DFT results

compound & symmetry & system & method & remark & result & experiment \\
\hline
pristine NiAl(110) & - & Si atom (in C2H6ClSi; bonded to 2 C and Cl, and to Ni of the surface) of reacted SiMe2Cl2 (split into C2H6ClSi (on Al and Ni) and Cl (on Al and Ni)), areal coverage of 1.08 per square nanometer & r2SCAN+rVV10 & other products may be lower & Si-C bond distance 1.88 Å; Si-Cl bond distance 2.24 Å; d(Si–Ni_surf) 2.24 Å; height along the surface normal, measured from the adsorbate-free slab's topmost heavy atom 2.2 Å & - \\
one I dopant at a first-layer Ru lattice site of the Ru(10-10) slab & - & I displaced from the lattice site after relaxation & BEEF-vdW on rescaled rev-vdW-DF2 geometries & the same calculation in rev-vdW-DF2 missed its lab check on pure metals; metastable, as the impurity lies lower away from the site & substitution energy of I for Ru (I referenced to gas-phase HI minus ½ H$_{2}$, Ru to solid Ru) -1.10 eV; energy of the impurity at this site relative to the same kind of site 4.6 Å deep (negative means more stable here) -4.83 eV & - \\
amorphous InGaZnO4 of low density (5.53 g/cm³) & - & O atom (bonded to 3 In and 1 Ga; to 2 In and 1 Ga without the defect; 2.65 Å from the defect) at an O vacancy (charge 0; the missing O was bonded to 2 In and 2 Ga; nearest metals Ga at 1.7 Å, In at 1.8 Å, In at 2.4 Å, Ga at 2.5 Å and In at 3.3 Å) & r2SCAN & such values missed their lab check; a learned potential made the glass & C_Q(¹⁷O) 2.77 MHz; η (EFG) 0.83 & - \\
amorphous Si$_{3}$N$_{4}$ with 4.3×10¹⁴ cm⁻² NH$_{2}$ and 4.3×10¹⁴ cm⁻² NH & - & reaction N-H* + Ru(tmm)(CO)3 → N-Ru(CO)3(tmm·H)* (Ru(tmm)(CO)3 = tricarbonyl(trimethylenemethane)ruthenium) at a full inhibitor layer of trichloro(propyl)silane (bound by Si(nPr)Cl3 + H* → SiC3H7Cl2* + HCl; 2.6 per nm²), less one molecule per cell,, 1.16 nm² slab cell, gas phase at 10 Pa & transition-state theory on HSE06-D3(BJ)//r2SCAN+rVV10 & not checked against measurements; from a constrained structure, not a true saddle; its edge-sharing tetrahedra may be unusually reactive; one patch of a glass that a learned potential made; the product can fall back, so it assumes a further step that takes 1 s; the slab has a lower form; the true top may be higher; with estimated vibrations & log10 of the site-normalized net reaction rate in s⁻¹ at 150 °C, with competing channels neglected -22.8; log10 of the site-normalized net reaction rate in s⁻¹ at 250 °C, with competing channels neglected -21.0; log10 of the site-normalized net reaction rate in s⁻¹ at 350 °C, with competing channels neglected -19.8 & - \\
Ca-doped polar orthorhombic HfO$_{2}$ (Pca2₁) with Ca on 3.12% of cation sites and charge-compensating vacancies on 1.56% of O sites & - & Hf$_{31}$CaO$_{63}$ SQS (one configuration), (111) film strained biaxially by -2%, collective polarization reversal with role reversal of polar and spacer layers & r2SCAN & not checked against measurements & ferroelectric switching barrier 57.6 meV per formula unit; energy offset of the reversed-polarization state from the starting state, without dopant migration 26.7 meV per formula unit; spontaneous polarization P$_{s}$ (half the switched charge along c) 51.0 μC/cm² & - \\
zinc blende aluminum monophosphide & F-43m & zirconium on the aluminum site (ZrAl), in the q = +1 charge state & PBEsol & from a small supercell, whose images affect the defect strongly & on-site IFC of Zr (isotropic) 13.7 eV/Å² & - \\
LuRu2Si2 & I4/mmm & r2SCAN structure & PBEsol & - & Sharvin conductance per unit area through the (001) plane 0.682 ×10¹⁵ S/m²; Sharvin conductance per unit area through the (100) plane 0.538 ×10¹⁵ S/m²; Sharvin conductance per unit area through the (110) plane 0.507 ×10¹⁵ S/m²; Sharvin conductance per unit area through the (101) plane 0.567 ×10¹⁵ S/m²; Sharvin conductance per unit area through the (111) plane 0.512 ×10¹⁵ S/m² & - \\
Pd$_{2}$Al$_{3}$ & P-3m1 & palladium self-interstitial (Pd$_\text{i}$) & PBEsol + defect scattering theory & not checked against measurements & Δρ$_{0}$,avg/c in the dilute limit 6.72 μΩ cm per at.% & - \\
sublimation Cu2(C10H17N2)2(s) → Cu2(C10H17N2)2(g) (C10H17N2 has SMILES CC1(C)CC2CC(C)(C)[N-]C2=N1) & - & crystalline molecular solid, Pbca phase, Z = 4 per primitive cell & r2SCAN-D4//rev-vdW-DF2 & the same calculation in rev-vdW-DF2 missed its lab check on differences between like compounds & static-lattice sublimation energy 143.4 kJ mol⁻¹; subl. enthalpy (298 K) 140.9 kJ mol⁻¹; D4 dispersion correction to the static sublimation energy 92.4 kJ mol⁻¹ & - \\
pyrrole adsorbed on hydroxylated monoclinic ZrO2(-111), with 4.5 bridging OH per nm² & - & molecular adsorption, coverage 0.75 nm⁻² & RPBE-D3//r2SCAN+rVV10 & not checked against measurements & adsorbate binding energy E$_{b}$ (more negative = stronger binding) -0.90 eV & - \\
adsorbed layer of atomic chlorine on TiSi$_{2}$(131) (C54 phase, Si/Ti-terminated, cell axes a < b < c) & - & cell cross-section 1.11 nm^2 & optB88-vdW//rev-vdW-DF2 & not checked against measurements; the surface itself rearranges; at best metastable in rev-vdW-DF2; a forced packing, past saturation & E$_{f}$ per adsorbate at 11.8 nm⁻² (average, referenced to Cl$_{2}$(g)) -1.66 eV & - \\
splitting of adsorbed N(CH$_{3}$)$_{2}$ into adsorbed CH$_{3}$NCH$_{2}$ and one hydrogen adatom on the silicon-terminated (210) face of TiSi (axis lengths b < c < a) & - & - & r2SCAN+rVV10//rev-vdW-DF2 & not checked against measurements & ΔE$_{rxn}$ (species adsorbed separately) 0.16 eV & - \\
dissociation of gaseous C$_{2}$H$_{5}$I into CH$_{2}$I and CH$_{3}$ & - & parent molecule: iodoethane & CCSD(T)//ωB97X-D3(BJ) & not checked against measurements & bond dissociation energy at 0 K 3.77 eV & - \\
SiBr$_{2}$I$_{2}$ adspecies on the Si termination of Mo$_{3}$Si(110) & - & - & RPBE//rev-vdW-DF2 & the same calculation in rev-vdW-DF2 missed its lab check & adsorption energy ΔE$_{ads}$ (exothermic negative) -0.76 eV; E$_{f}$ (vs. HBr(g), SiH$_{4}$(g), HI(g), H$_{2}$(g)) -3.23 eV & - \\
ZrSi$_{2}$ (zirconium disilicide) & Cmcm & (130) surface plane, outer planes as cut: Si/Si/ZrSi/Si at depths of 0.0/1.5/1.7/2.7 Å, axes: 3.7 × 14.8 × 3.7 Å & r2SCAN+rVV10//rev-vdW-DF2 & not checked against measurements; the surface reconstructs far from this termination & electron work function 4.36 eV & ZrSi2 (Cmcm): work function = 3.95 eV \\
one Ca atom on free-standing pristine monolayer 1H-WSe2 & - & where it lands & r2SCAN+rVV10 & - & Bader charge on the Ca atom 0.99 e; shortest Ca-Se distance 2.90 Å & - \\